The reaction Zr* + 4 F* + 4 C2H6(g) → Zr vacancy + Zr(C2H5)4(g) + 4 HF(g) at a top Zr atom (originally bonded to 6 F) on β-ZrF4(-111) (1.80 nm² cell) was studied in ωB97M-V//r2SCAN+rVV10 (remark: r2SCAN+rVV10 missed its lab check on which materials etch), where its overall energy of reaction per atom etched equals 12.93 eV.